Simulation summary

crystal	space group	system	functional	remark	result
SnHgCu$_{2}$Se$_{2}$Te$_{2}$	Fmm2	-1% [010] uniaxial strain	DFT-r2SCAN	-	lowest ω$_{opt}$(Γ) (< 0 if imaginary) 32.45 cm⁻¹
ordered In$_{0.25}$Ga$_{0.5}$Al$_{0.25}$P	C2/m	-	DFT-PBEsol	-	lowest ω$_{opt}$(Γ) (< 0 if imaginary) 67.25 cm⁻¹
GeTe2	P21/c	-	DFT (LDA)	-	lowest ω$_{opt}$(Γ) (< 0 if imaginary) 26.97 cm⁻¹
As$_{2}$O$_{3}$ (arsenic trioxide)	P31c	-	DFT-PBEsol	-	lowest ω$_{opt}$(Γ) (< 0 if imaginary) 53.87 cm⁻¹
Ti2Sn	I4/mmm	+2.4% shear strain between [001] and [100]	PET-OMAD-S (machine-learned potential)	-	lowest ω$_{opt}$(Γ) (< 0 if imaginary) 184.8 cm⁻¹
1T-TiTe2	P-3m1	on the lattice of TaTe2	r2SCAN+D3(BJ)	-	lowest ω$_{opt}$(Γ) (< 0 if imaginary) 100.9 cm⁻¹
MgCd2HgTe4	I-42m	-	DFT-r2SCAN	-	lowest ω$_{opt}$(Γ) (< 0 if imaginary) 29.59 cm⁻¹; isotropic average of the lattice thermal conductivity tensor at 300 K 1.774 W/(m K); lattice thermal conductivity perpendicular to the c axis at 300 K 1.819 W/(m K); c-axis component of the lattice thermal conductivity tensor at 300 K 1.685 W/(m K); average lattice thermal conductivity of the isotopically pure crystal at 300 K 1.784 W/(m K)
Hf$_{3}$MgN$_{4}$	Pm$\bar{3}$m	[001]–[110] shear strain: +2.4%	DFT-PBEsol	-	lowest ω$_{opt}$(Γ) (< 0 if imaginary) 138.0 cm⁻¹
PbMn$_{3}$	Pm$\bar{3}$m	-	SevenNet-0 (machine-learned potential)	not the ground state	lowest ω$_{opt}$(Γ) (< 0 if imaginary) 121.3 cm⁻¹
Sr3Al2As3P	C2	+2.4% uniaxial strain along [100]	PET-OMat-S (machine-learned potential)	-	lowest ω$_{opt}$(Γ) (< 0 if imaginary) 55.37 cm⁻¹
BaPdO3	P63mc	-	MACE-MPA-0 (machine-learned potential)	-	lowest ω$_{opt}$(Γ) (< 0 if imaginary) 72.18 cm⁻¹
CuO (cupric oxide)	P4$_{2}$/mmc	at the lattice parameters of AgO	DFT-r2SCAN	-	lowest ω$_{opt}$(Γ) (< 0 if imaginary) 114.1 cm⁻¹
Mg$_{3}$BN$_{3}$ (magnesium boron nitride)	P4/mmm	(001) biaxial strain, ε = -1%	DFT-r2SCAN	-	lowest ω$_{opt}$(Γ) (< 0 if imaginary) 152.8 cm⁻¹; isotropic average of the lattice thermal conductivity tensor at 300 K 21.16 W/(m K); lattice thermal conductivity perpendicular to the c axis at 300 K 23.98 W/(m K); average lattice thermal conductivity of the isotopically pure crystal at 300 K 21.90 W/(m K)
CuIr$_{3}$	Pmmm	-	PET-OMAD-S (machine-learned potential)	-	lowest ω$_{opt}$(Γ) (< 0 if imaginary) 112.0 cm⁻¹
V$_{2}$SnSrO$_{8}$	P$\bar{3}$m1	-	DFT-PBEsol	-	lowest ω$_{opt}$(Γ) (< 0 if imaginary) -55.67 cm⁻¹; orientationally averaged electronic relative permittivity ε$_{r}$,∞ 3.672; polarization-averaged long-wavelength refractive index 1.916; birefringence n$_{∥}$ − n$_{⊥}$ relative to the optic axis -0.073
Bi$_{3}$PdZr$_{2}$	P$\bar{4}$m2	at the lattice parameters of Zr$_{2}$PdSb$_{3}$	DFT-r2SCAN	-	lowest ω$_{opt}$(Γ) (< 0 if imaginary) 57.06 cm⁻¹
Sn3TeSe5	R3	-1.5% biaxial strain in the (0001) plane	rVV10	-	lowest ω$_{opt}$(Γ) (< 0 if imaginary) 47.81 cm⁻¹
K$_{2}$FrF$_{3}$	P$\bar{3}$m1	+1.2% [0001] uniaxial strain	DFT-PBEsol	-	lowest ω$_{opt}$(Γ) (< 0 if imaginary) 49.40 cm⁻¹; orientationally averaged electronic relative permittivity ε$_{r}$,∞ 2.299; polarization-averaged long-wavelength refractive index 1.516; birefringence n$_{∥}$ − n$_{⊥}$ relative to the optic axis -0.036
AlTa$_{2}$	P6$_{3}$/mmc	-	PET-MAD-S 1.6 (machine-learned potential)	-	lowest ω$_{opt}$(Γ) (< 0 if imaginary) 70.08 cm⁻¹
Al$_{2}$Ga$_{2}$N$_{3}$P	P3m1	biaxially strained by +1.6% in the (0001) plane, cell otherwise fixed	DFT-PBEsol	-	lowest ω$_{opt}$(Γ) (< 0 if imaginary) 74.10 cm⁻¹
Cs2Pb2O3	R-3m	-	GAM	-	lowest ω$_{opt}$(Γ) (< 0 if imaginary) -55.87 cm⁻¹
Al$_{3}$NiLa$_{4}$	Pmm2	at the lattice parameters of La$_{4}$NiGa$_{3}$	DFT-r2SCAN	-	lowest ω$_{opt}$(Γ) (< 0 if imaginary) -26.79 cm⁻¹
ordered Ge$_{0.7}$Si$_{0.3}$	Imm2	-	DFT-PBEsol	-	lowest ω$_{opt}$(Γ) (< 0 if imaginary) 64.15 cm⁻¹
Mn3Co4Ge	I4/mmm	-	DFT-r2SCAN	-	lowest ω$_{opt}$(Γ) (< 0 if imaginary) 179.2 cm⁻¹
InTlRb$_{2}$O$_{4}$	P2/m	(010) biaxial strain, ε = +2%	DFT-r2SCAN	-	lowest ω$_{opt}$(Γ) (< 0 if imaginary) 67.01 cm⁻¹; orientationally averaged electronic relative permittivity ε$_{r}$,∞ 4.212; polarization-averaged long-wavelength refractive index 2.052
ordered K$_{0.5}$Na$_{0.5}$O$_{3}$At	R3	-	DFT-PBEsol	-	lowest ω$_{opt}$(Γ) (< 0 if imaginary) 78.18 cm⁻¹
NaNbF$_{6}$ (sodium hexafluoroniobate)	Fm$\bar{3}$m	-	DFT-HSE06	-	lowest ω$_{opt}$(Γ) (< 0 if imaginary) 16.65 cm⁻¹
3R-copper indium oxide	-	[0001]–[1$\bar{1}$00] shear strain: +2.4%	SevenNet-0 (machine-learned potential)	-	lowest ω$_{opt}$(Γ) (< 0 if imaginary) 109.4 cm⁻¹
SnGe$_{4}$Si	Imm2	under 1.5 GPa	DFT-PBEsol	-	lowest ω$_{opt}$(Γ) (< 0 if imaginary) 54.43 cm⁻¹
Mo$_{3}$CrZrTi	R3m	-	DFT-HSE06	-	lowest ω$_{opt}$(Γ) (< 0 if imaginary) 171.6 cm⁻¹
AgAlSe2	P3m1	-0.75% uniaxial strain along [1-100]	DFT-HSE06	-	lowest ω$_{opt}$(Γ) (< 0 if imaginary) 38.03 cm⁻¹
VSi2	Fddd	-1% biaxial strain in the (100) plane	DFT-HSE06	-	lowest ω$_{opt}$(Γ) (< 0 if imaginary) 214.0 cm⁻¹